{"formula": "Ru(0001) surface with a (2×2) overlayer of O in hcp hollows at 0.25 ML coverage", "case": "band of the torsion of CH3 bonded to N (3 modes per cell) at the reacting site after the step Hf(NMe2)4 → Hf(NMe2)3* + NMe2*, 1.0 nm² supercell", "xc": "r²SCAN+rVV10", "remark": "the product may have lower forms", "relative contribution of the named vibration to the band [%]": 50}